DFT results

Task: estimate the GFN1-xTB (tight binding) result for AlGa₅As₆ (R3) (+1.2% biaxial strain in the (0001) plane).
Answer: total energy per atom referenced to zero strain 2.557 meV per atom and average in-plane stress (σxx + σyy)/2 (tensile > 0) 1.406 GPa

Task: estimate the Stillinger-Weber (force field) result for ZnCd₂SSe₂ (Cm) (-2% biaxial strain in the (100) plane).
Answer: total energy per atom referenced to zero strain 7.563 meV per atom and average in-plane stress (σxx + σyy)/2 (tensile > 0) -2.451 GPa

Task: estimate the GGA-PBE result for Mg2InVO6 (Cc) (+2% biaxial strain in the (001) plane).
Answer: total energy per atom referenced to zero strain 4.076 meV per atom and average in-plane stress (σxx + σyy)/2 (tensile > 0) 2.625 GPa

Task: estimate the PET-OMAD-S (machine-learned potential) result for Co₇Mo₃Ti₃ (R3m) (-0.75% biaxial strain in the (11-20) plane).
Answer: total energy per atom referenced to zero strain 1.776 meV per atom and average in-plane stress (σxx + σyy)/2 (tensile > 0) -3.148 GPa

Q: What does GGA-PBE give for NiFeB₂ (Pmc2₁) (-2.25% uniaxial strain along [100])?
A: The total energy per atom referenced to zero strain is 4.361 meV per atom and the uniaxial stress σ (positive in tension) is -6.670 GPa.

Q: What does MACE-MPA-0 (machine-learned potential) give for NiCoRuSi₆ (P3m1) (+3% biaxial strain in the (0001) plane)?
A: The total energy per atom referenced to zero strain is 14.74 meV per atom and the average in-plane stress (σxx + σyy)/2 (tensile > 0) is 5.739 GPa.

Q: What does Buckingham (force field) give for titanium dioxide (P3₁21) (+2.4% biaxial strain in the (0001) plane)?
A: The total energy per atom referenced to zero strain is 2.752 meV per atom and the average in-plane stress (σxx + σyy)/2 (tensile > 0) is 0.871 GPa.

Task: estimate the Stillinger-Weber (force field) result for zinc blende ZnSe (F4̄3m) (-4.5% biaxial strain in the (001) plane, other dimensions held).
Answer: total energy per atom referenced to zero strain 48.72 meV per atom and average in-plane stress (σxx + σyy)/2 (tensile > 0) -9.497 GPa

Q: What does GGA-PBE give for Al₂PAs (P4̄m2) (+2% uniaxial strain along [110])?
A: The total energy per atom referenced to zero strain is 2.209 meV per atom and the uniaxial stress σ (positive in tension) is 1.645 GPa.

Q: What does DFT-LDA give for In2SeS (R3m) (+1.5% uniaxial strain along [0001])?
A: The total energy per atom referenced to zero strain is 0.275 meV per atom and the uniaxial stress σ (positive in tension) is 0.451 GPa.

Q: What does GFN1-xTB (tight binding) give for Pt₇Li (Fm3̄m) (+0.8% uniaxial strain along [110])?
A: The total energy per atom referenced to zero strain is 0.431 meV per atom and the uniaxial stress σ (positive in tension) is 0.797 GPa.

Q: What does GGA-PBE give for RhPt (R-3m) (-1.6% biaxial strain in the (0001) plane) (remark: doubtful)?
A: The total energy per atom referenced to zero strain is 11.57 meV per atom.

Task: estimate the Stillinger-Weber (force field) result for a free-standing 2D crystal of Mo₂Te₃S (+4.8% biaxial strain in its plane).
Answer: total energy per atom referenced to zero strain 45.16 meV per atom and mean in-plane 2D stress (positive = tensile) 3.872 N/m

Task: estimate the PET-OMat-S (machine-learned potential) result for CoPd (R-3m) (+2% uniaxial strain along [0001]).
Answer: total energy per atom referenced to zero strain 4.292 meV per atom and uniaxial stress σ (positive in tension) 5.069 GPa

Task: estimate the GFN1-xTB (tight binding) result for AlGaAs₂ (P3m1) (-0.75% biaxial strain in the (0001) plane).
Answer: total energy per atom referenced to zero strain 1.087 meV per atom and average in-plane stress (σxx + σyy)/2 (tensile > 0) -1.022 GPa

Q: What does WC give for zinc blende SiGe (+1.6% biaxial strain in the (110) plane)?
A: The total energy per atom referenced to zero strain is 6.145 meV per atom and the average in-plane stress (σxx + σyy)/2 (tensile > 0) is 2.842 GPa.

Q: What does EAM (force field) give for Cu₃Ni₂ (C2/m) (-2% biaxial strain in the (001) plane)?
A: The total energy per atom referenced to zero strain is 6.841 meV per atom and the average in-plane stress (σxx + σyy)/2 (tensile > 0) is -4.896 GPa.

Task: estimate the SevenNet-l3i5+D3(BJ) (machine-learned potential) result for Al₂Ga₆TeSe₇ (P3m1) (-1% biaxial strain in the (10-10) plane).
Answer: total energy per atom referenced to zero strain 0.840 meV per atom and average in-plane stress (σxx + σyy)/2 (tensile > 0) -0.556 GPa

Q: What does SevenNet-l3i5 (machine-learned potential) give for hexagonal perovskite rubidium nickel chloride (-0.75% biaxial strain in the (0001) plane)?
A: The total energy per atom referenced to zero strain is 0.393 meV per atom and the average in-plane stress (σxx + σyy)/2 (tensile > 0) is -0.330 GPa.

Task: estimate the MACE-MPA-0 (machine-learned potential) result for GdSeS (P4/nmm) (+1.12% shear strain between [100] and [001]).
Answer: total energy per atom referenced to zero strain 0.319 meV per atom and shearing stress (τ) 0.419 GPa

Task: estimate the PW91 result for CuMgSe₂ (P3m1) (+3% shear strain between [11-20] and [0001]) (remark: doubtful: it includes the strain energy of another functional's geometry).
Answer: total energy per atom referenced to zero strain 0.497 meV per atom

Task: estimate the GGA-PBE result for PbSnGe₂ (P4̄m2) (-3% uniaxial strain along [001], other dimensions held) (remark: doubtful: it includes the strain energy of another functional's geometry).
Answer: total energy per atom referenced to zero strain 21.61 meV per atom

Q: What does GGA-PBEsol give for K3ZnH5 (I4/mcm) (-0.75% biaxial strain in the (001) plane)?
A: The total energy per atom referenced to zero strain is 0.532 meV per atom and the average in-plane stress (σxx + σyy)/2 (tensile > 0) is -0.255 GPa.

Q: What does GGA-PBE give for zinc-blende ZnS (F-43m) (+1% biaxial strain in the (001) plane, other dimensions held)?
A: The total energy per atom referenced to zero strain is 2.020 meV per atom and the average in-plane stress (σxx + σyy)/2 (tensile > 0) is 1.590 GPa.